DFT results

Q: What does rev-vdW-DF2 give for the reaction Rh(cod)(Cp)* → Rh(Cp)* + cod* on Rh(211) precovered with 7.9 O per nm² (1.78 nm² cell, cod: 1,5-cyclooctadiene) (remark: this method missed its lab check on clean surfaces' barriers; DFT didn't follow the whole path; the clean surface's value is doubtful; it binds differently on the clean surface)?
A: The ETS(covered) − ETS(clean), both relative to the gas phase is 2.69 eV.

Task: estimate the RPBE//rev-vdW-DF2 result for the loss of one H atom from adsorbed CH₃CH(CH₃)OH to the Ru(0001) surface, leaving CH₃CH(CH₃)O* and H*, at a CH₃ precoverage of 5.9 per nm² (1.02 nm² cell).
Answer: ETS(covered) − ETS(clean), both relative to the gas phase 0.23 eV

Task: estimate the rev-vdW-DF2 result for the loss of one H atom from adsorbed SiH₄ to the Mo(110) surface, leaving SiH₃* and H*, at a N(CH₃)₂ precoverage of 2.7 per nm² (1.12 nm² cell) (remark: this method missed its lab check on clean surfaces' barriers; the clean surface's value is doubtful).
Answer: ETS(covered) − ETS(clean), both relative to the gas phase -0.07 eV

Task: estimate the RPBE//rev-vdW-DF2 result for the reaction CH3CH2I* → C2H5* + I* on Ir(111) precovered with 7.8 CO per nm² (1.03 nm² cell) (remark: the barrier may be too high, as the path starts above the reactants' lowest state; the layer rearranges into a higher form than its reference, and a lower one may exist; further bonds break past the saddle).
Answer: ETS(covered) − ETS(clean), both relative to the gas phase 1.89 eV